First-principles data

We ran r²SCAN+rVV10 on the reaction Si-O + H2 → Si-H + H-O of one molecule with one Si-O bond in densified amorphous SiO2 (at one 1.65 Å bond picked for a low product, with the attacked Si bonded to 4 O, and the leaving O to 2 Si at an angle of 124° to the bond, in the product) (remark: the glass is a bond-switching model) and found that its distance from the attacked Si to the leaving O is 3.46 Å, its distance from the attacked Si to the molecule's attacking H is 1.45 Å, its distance from the molecule's attacking H to the transferred H is 2.09 Å and its distance from the leaving O to the transferred H is 0.97 Å.
When the reaction Si-O + HBr → Si-Br + H-O of one molecule with one Si-O bond in hydrogen-free silicon oxycarbide glass with 9 atomic percent carbon (simulated as Si<sub>42</sub>C<sub>10</sub>O<sub>64</sub>) (unreacted molecule next to one representative bond, d(Si–O) = 1.66 Å, ∠Si–O–Si = 129°, attacked Si bound to 3 O + 1 C, leaving O to 2 Si) is calculated with r²SCAN+rVV10 (remark: the glass is a bond-switching model), the distance from the attacked Si to the leaving O is 1.65 Å, the distance from the attacked Si to the molecule's Br is 4.60 Å, the distance from the molecule's Br to the transferred H is 1.43 Å and the distance from the leaving O to the transferred H is 3.34 Å.
When the reaction Si-O + HCl → Si-Cl + H-O of one molecule with one Si-O bond in BSG (Si<sub>30</sub>B<sub>8</sub>O<sub>72</sub>, B:Si = 4:15) (at one 1.63 Å bond picked for a low product, with the attacked Si bonded to 4 O, and the leaving O to 1 B and 1 Si at an angle of 137° to the bond, in the product) is calculated with r²SCAN+rVV10 (remark: the glass is a bond-switching model), the distance from the attacked Si to the leaving O is 3.04 Å, the distance from the attacked Si to the molecule's Cl is 2.05 Å, the distance from the molecule's Cl to the transferred H is 2.23 Å and the distance from the leaving O to the transferred H is 0.97 Å.
We ran r²SCAN+rVV10 on the reaction Si-O + HBr → Si-Br + H-O of one molecule with one Si-O bond in amorphous SiOCN with 11 at.% H (Si<sub>40</sub>O<sub>40</sub>N<sub>18</sub>C<sub>10</sub>H<sub>14</sub> model) (before reaction, molecule adjacent to a single bond of length 1.63 Å selected for low TS energy, target Si bound to 4 O, departing O bound to 2 Si with a bond angle of 156°) (remark: the glass is a bond-switching model) and found that its distance from the attacked Si to the leaving O is 1.62 Å, its distance from the attacked Si to the molecule's Br is 4.27 Å, its distance from the molecule's Br to the transferred H is 1.44 Å and its distance from the leaving O to the transferred H is 3.67 Å.